First-principles data

HSE12s run on Au3Ta (space group P4/mmm) finished: computed energy band gap = 0.0 eV